Calculated properties

formula & space group & system & theory & remark & result \\
\hline
rhombohedral Bi2Te3 & R-3m, no. 166 & barium substituting for bismuth, with the pure elements as reservoirs & HSE06 & not checked against measurements & formation energy ΔE_f with the Fermi level at the center of the bandgap -2.69 eV; ground-state defect charge for E_F − E_V = E_g/2 -1 e; ΔE_f(q = +1) with the Fermi energy at the VBM -2.32 eV; ΔE_f(q = -1) with the Fermi energy at the VBM -2.26 eV \\
galena (PbS) & Fm-3m, no. 225 & bismuth substituting for sulfur, with the pure elements as reservoirs & r2SCAN+rVV10 with HSE06 band edges & not checked against measurements & formation energy ΔE_f with the Fermi level at the center of the bandgap 2.42 eV; ground-state defect charge for E_F − E_V = E_g/2 -1 e \\
GaAl3P4 & P-43m, no. 215 & silicon interstitial defect, an ordered alloy, with the pure elements as reservoirs & rev-vdW-DF2 with HSE06 band edges & a lower state may be missing; not checked against measurements & formation energy ΔE_f with the Fermi level at the center of the bandgap 3.75 eV; ground-state defect charge for E_F − E_V = E_g/2 2 e \\
Ge4Se3S & P-1, no. 2 & nitrogen substituting for sulfur, an ordered alloy, with the pure elements as reservoirs & HSE06 & a lower state may be missing; not checked against measurements & formation energy ΔE_f with the Fermi level at the center of the bandgap 1.67 eV; ground-state defect charge for E_F − E_V = E_g/2 -1 e; ΔE_f(q = 0) with the Fermi energy at the VBM 2.26 eV; ΔE_f(q = -1) with the Fermi energy at the VBM 2.40 eV \\
rhombohedral Bi2Se3 & - & yttrium substituting for bismuth, with the pure elements as reservoirs & rev-vdW-DF2 with HSE06 band edges & not checked against measurements & formation energy ΔE_f with the Fermi level at the center of the bandgap -3.72 eV; ground-state defect charge for E_F − E_V = E_g/2 0.00 e \\
BiSbTe3 & P2/m, no. 10 & germanium substituting for antimony, an ordered alloy, with the pure elements as reservoirs & r2SCAN+rVV10 with HSE06 band edges & an unsure finite-size correction; not checked against measurements & formation energy ΔE_f with the Fermi level at the center of the bandgap 0.18 eV; ground-state defect charge for E_F − E_V = E_g/2 -1 e \\
Pb2ZrTiO6 & R3m, no. 160 & silver substituting for zirconium, with the pure elements as reservoirs & r2SCAN with HSE06 band edges & not checked against measurements & formation energy ΔE_f with the Fermi level at the center of the bandgap 9.41 eV; ground-state defect charge for E_F − E_V = E_g/2 -3 e \\
Al2SbAs & P-4m2, no. 115 & barium substituting for aluminum, an ordered alloy, with the pure elements as reservoirs & rev-vdW-DF2 with HSE06 band edges & not converged with the cell's size; not checked against measurements & formation energy ΔE_f with the Fermi level at the center of the bandgap 1.16 eV; ground-state defect charge for E_F − E_V = E_g/2 -1 e \\
WO3 & P2_1/c, no. 14 & bismuth substituting for tungsten, with the pure elements as reservoirs & HSE06 & a hybrid suits this metal reservoir poorly; not checked against measurements & formation energy ΔE_f with the Fermi level at the center of the bandgap 7.95 eV; ground-state defect charge for E_F − E_V = E_g/2 -1 e; ΔE_f(q = +3) with the Fermi energy at the VBM 5.39 eV; ΔE_f(q = +1) with the Fermi energy at the VBM 7.46 eV; ΔE_f(q = -1) with the Fermi energy at the VBM 9.54 eV; ΔE_f(q = -3) with the Fermi energy at the VBM 14.37 eV \\
InAl3As4 & P-43m, no. 215 & lanthanum substituting for indium, an ordered alloy, with the pure elements as reservoirs & r2SCAN with HSE06 band edges & not checked against measurements & formation energy ΔE_f with the Fermi level at the center of the bandgap -0.28 eV; ground-state defect charge for E_F − E_V = E_g/2 0.00 e \\
alpha-TeO2 & - & lithium substituting for tellurium, with the pure elements as reservoirs & rev-vdW-DF2 with HSE06 band edges & not checked against measurements & formation energy ΔE_f with the Fermi level at the center of the bandgap -0.63 eV; ground-state defect charge for E_F − E_V = E_g/2 -3 e \\
MgZnSe2 & P-4m2, no. 115 & lanthanum substituting for magnesium, an ordered alloy, with the pure elements as reservoirs & HSE06 & a hybrid suits this metal reservoir poorly; not checked against measurements & formation energy ΔE_f with the Fermi level at the center of the bandgap -0.77 eV; ground-state defect charge for E_F − E_V = E_g/2 1 e; ΔE_f(q = +1) with the Fermi energy at the VBM -2.24 eV \\
rutile GeO2 & - & lanthanum substituting for germanium, with the pure elements as reservoirs & r2SCAN with HSE06 band edges & not converged with the cell's size; not checked against measurements & formation energy ΔE_f with the Fermi level at the center of the bandgap 0.97 eV; ground-state defect charge for E_F − E_V = E_g/2 -1 e \\
MgZn3Se4 & P-43m, no. 215 & lithium substituting for magnesium, an ordered alloy, with the pure elements as reservoirs & rev-vdW-DF2 with HSE06 band edges & not checked against measurements & formation energy ΔE_f with the Fermi level at the center of the bandgap 0.71 eV; ground-state defect charge for E_F − E_V = E_g/2 -1 e \\
Al8SbAs7 & F-43m, no. 216 & cobalt substituting for aluminum, an ordered alloy, on the 16e site with 3 As + 1 Sb neighbours at a mean 2.49 Å, with the pure elements as reservoirs & r2SCAN with HSE06 band edges & not checked against measurements & formation energy ΔE_f with the Fermi level at the center of the bandgap 1.93 eV; ground-state defect charge for E_F − E_V = E_g/2 -1 e \\
rhombohedral InSe & - & manganese interstitial defect, with the pure elements as reservoirs & rev-vdW-DF2 with HSE06 band edges & a lower state may be missing; not checked against measurements & formation energy ΔE_f with the Fermi level at the center of the bandgap 1.16 eV; ground-state defect charge for E_F − E_V = E_g/2 2 e \\
Zn4SeS3 & P-43m, no. 215 & potassium substituting for zinc, an ordered alloy, with the pure elements as reservoirs & r2SCAN with HSE06 band edges & not converged with the cell's size; not checked against measurements & formation energy ΔE_f with the Fermi level at the center of the bandgap 1.40 eV; ground-state defect charge for E_F − E_V = E_g/2 -1 e \\
Ga3AlP4 & P-43m & S on P's site, an ordered alloy, with the pure elements as reservoirs & HSE06 & not checked against measurements & formation energy ΔE_f with the Fermi level at the center of the bandgap -0.20 eV; ground-state defect charge for E_F − E_V = E_g/2 1 e; ΔE_f(q = +1) with the Fermi energy at the VBM -1.35 eV \\
B-Nb2O5 & C2/c, no. 15 & cadmium substituting for niobium, with the pure elements as reservoirs & HSE06 & a hybrid suits this metal reservoir poorly; not checked against measurements & formation energy ΔE_f with the Fermi level at the center of the bandgap 8.85 eV; ground-state defect charge for E_F − E_V = E_g/2 -3 e; ΔE_f(q = +3) with the Fermi energy at the VBM 6.66 eV; ΔE_f(q = +2) with the Fermi energy at the VBM 7.46 eV; ΔE_f(q = +1) with the Fermi energy at the VBM 8.68 eV; ΔE_f(q = -3) with the Fermi energy at the VBM 14.97 eV \\
YAG (Y3Al5O12) & Ia-3d, no. 230 & potassium substituting for yttrium, with the pure elements as reservoirs & r2SCAN with HSE06 band edges & not checked against measurements & formation energy ΔE_f with the Fermi level at the center of the bandgap 7.47 eV; ground-state defect charge for E_F − E_V = E_g/2 -2 e \\
hafnon (HfSiO4) & - & niobium substituting for silicon, with the pure elements as reservoirs & r2SCAN with HSE06 band edges & not converged with the cell's size; not checked against measurements & formation energy ΔE_f with the Fermi level at the center of the bandgap 2.52 eV; ground-state defect charge for E_F − E_V = E_g/2 1 e \\
InAl3P4 & P-43m, no. 215 & iron substituting for aluminum, an ordered alloy, with the pure elements as reservoirs & rev-vdW-DF2 with HSE06 band edges & not checked against measurements & formation energy ΔE_f with the Fermi level at the center of the bandgap 2.37 eV; ground-state defect charge for E_F − E_V = E_g/2 0.00 e \\
InSb-I & - & niobium substituting for indium, with the pure elements as reservoirs & HSE06 & an unsure finite-size correction; a hybrid suits this metal reservoir poorly; not checked against measurements & formation energy ΔE_f with the Fermi level at the center of the bandgap 1.84 eV; ground-state defect charge for E_F − E_V = E_g/2 0.00 e; ΔE_f(q = 0) with the Fermi energy at the VBM 1.84 eV \\
MgZn7Se8 & F-43m, no. 216 & silicon interstitial defect, an ordered alloy, with the pure elements as reservoirs & r2SCAN with HSE06 band edges & a lower state may be missing; not checked against measurements & formation energy ΔE_f with the Fermi level at the center of the bandgap 3.75 eV; ground-state defect charge for E_F − E_V = E_g/2 2 e \\
cubic SrTiO3 & - & scandium substituting for strontium, with the pure elements as reservoirs & rev-vdW-DF2 with HSE06 band edges & not checked against measurements & formation energy ΔE_f with the Fermi level at the center of the bandgap -0.69 eV; ground-state defect charge for E_F − E_V = E_g/2 1 e \\
ordered inverse spinel Zn2SnO4 & P4_122, no. 91 & palladium substituting for tin, with the pure elements as reservoirs & rev-vdW-DF2 with HSE06 band edges & not checked against measurements & formation energy ΔE_f with the Fermi level at the center of the bandgap 3.57 eV; ground-state defect charge for E_F − E_V = E_g/2 0.00 e \\